Calculated properties

At the SCAN level, InAg4 [C2/m] shows a density of states within about 0.2 eV of the Fermi level of 0.273 states/eV per atom.
At the HSE06 level, KPd2P2 [I4/mmm] (remark: without LO-TO splitting) shows a highest zone-center phonon frequency of 291 cm⁻¹.
According to r2SCAN+rVV10, NbMoSeTe3 [P3m1] has a lattice constant a of 3.563 Å, a lattice constant c of 13.86 Å, a density of 7.093 g/cm³, a mean distance to the nearest neighbour of 2.697 Å, a shortest distance from Nb to its first shell of neighbours of 2.600 Å and a longest distance from Nb to its first shell of neighbours of 2.809 Å.
According to HSE06, Cu2BiYO4 [P-6m2] ((2+2) SL) has a density of 6.257 g/cm³, a mean distance to the nearest neighbour of 1.952 Å, a lattice constant a of 3.598 Å, a lattice constant c of 23.16 Å, a mean distance from Y to its 6 nearest neighbours of 2.303 Å and a mean distance from Bi to its 6 nearest neighbours of 2.373 Å.